{"compound": "reaction CH3OH* → CH3* + OH* on Ir(111) precovered with 2.5 Me-amd per nm²", "system": "1.61 nm² cell, Me-amd: N,N'-dimethylacetamidinate", "method": "r²SCAN+rVV10//rev-vdW-DF2", "remark": "the same calculation in rev-vdW-DF2 missed its lab check on clean surfaces' barriers; a lower path, on which other bonds change too, may exist", "activation barrier relative to the adsorbed reactant [eV]": 2.12, "reverse activation barrier from the separately adsorbed products [eV]": 2.29, "saddle-point energy with respect to the gaseous reactant [eV]": 1.36}
{"compound": "the reaction MoCp2Cl2* → Mo(cyclo[CCHCHCHCH])CpCl2* + H* on Mo(110) precovered with 9.1 NH per nm²", "system": "1.75 nm² cell", "method": "RPBE//rev-vdW-DF2", "remark": "the layer rearranges into a higher form than its reference, and a lower one may exist; an adsorbed state may be short-lived; the layer has a lower arrangement that the search missed; the barrier may be too low, as DFT didn't follow the whole path; the reactant is unbound in this method, so this means little", "activation barrier relative to the adsorbed reactant [eV]": 1.63}
{"compound": "surface reaction AlI3* → AlI2* + I* over NiAl(110) (Al/Ni termination) at an acac coverage of 2.4 per nm²", "system": "1.64 nm² cell, acac: acetylacetonate", "method": "RPBE//rev-vdW-DF2", "remark": "it may split as it lands; the saddle has no imaginary mode on a rigid slab; DFT didn't follow the whole path; the reactant is unbound in this method, so this means little", "activation barrier relative to the adsorbed reactant [eV]": 0.04}
{"compound": "the reaction HfHCp(NH)Cl* → HfHCpCl* + NH* on Hf/N-terminated HfN(100)", "method": "RPBE//rev-vdW-DF2", "activation barrier relative to the adsorbed reactant [eV]": 1.86}
{"compound": "reaction Rh(CH2CHCHCH2)(Cp)* → Rh(cyclo[CCHCHCHCH])(CH2CHCHCH2)* + H* on Rh(211) precovered with 1.7 (Cp) per nm²", "system": "1.78 nm² cell", "method": "rev-vdW-DF2", "remark": "this method missed its lab check on clean surfaces' barriers; the layer rearranges into a higher form than its reference, and a lower one may exist; the search may have missed a lower arrangement of the layer", "activation barrier relative to the adsorbed reactant [eV]": 0.45, "saddle-point energy with respect to the gaseous reactant [eV]": -2.28, "ΔE_a,app (covered − clean), with gas-phase reference states [eV]": 1.05}
{"compound": "dissociation of adsorbed RuCl(CO) into adsorbed Ru(CO) and Cl on the Al/Ru-terminated RuAl(110) surface", "method": "RPBE//rev-vdW-DF2", "remark": "the top lies below the separated reactants or products", "activation barrier relative to the adsorbed reactant [eV]": 0.45}
{"compound": "CHNH* dissociating to CNH* + H* on Al/Cu-terminated η2-CuAl(001) (b < c < a)", "method": "r²SCAN+rVV10//rev-vdW-DF2", "remark": "the same calculation in rev-vdW-DF2 missed its lab check", "activation barrier relative to the adsorbed reactant [eV]": 1.71}
{"compound": "Al(acac)(CH3)* → Al(acac)* + CH3* on the Ru(10-11) surface", "system": "acac: acetylacetonate", "method": "rev-vdW-DF2", "remark": "this method missed its lab check", "activation barrier relative to the adsorbed reactant [eV]": 0.83}